{"formula": "Ta₃W₅", "sg": "I4̄m2", "xc": "r²SCAN", "density [g/cm3]": 18.36, "average nearest-neighbour interatomic distance [Å]": 2.765, "a-axis lattice constant [Å]": 4.536, "lattice parameter c [Å]": 12.85, "average of the 8 shortest interatomic distances from the Ta site [Å]": 2.783}
{"formula": "MgHf₂Pt₂", "sg": "Immm", "xc": "revTPSS", "near-Fermi-level density of states (DOS, window half-width ≈ 0.2 eV) [states/eV per atom]": 0.761}
{"formula": "Cs2Na2HgSb2", "sg": "R-3m", "case": "on the lattice of Cs2Na2HgAs2", "xc": "HSE", "remark": "without LO-TO splitting", "ω_max(Γ) [1/cm]": 217}
{"formula": "TiTa2Pt", "sg": "Ama2", "xc": "PET-OMAD-S (machine-learned potential)", "lowest q = 0 optical phonon frequency ν_opt (minus sign if imaginary) [1/cm]": 95.86}